Task: estimate the optB88-vdW//rev-vdW-DF2 result for the reaction TiCpCl3* → TiCpCl2* + Cl* on Si-terminated C54-TiSi2(111) precovered with 17.6 Ti per nm² (in-plane cell area 1.36 nm²) (remark: the same calculation in rev-vdW-DF2 missed its lab check on clean surfaces' barriers; the program warned about an electronic state; an adsorbed state may be short-lived; it may split as it lands).
Answer: barrier height from the adsorbed reactant to the transition state 0.11 eV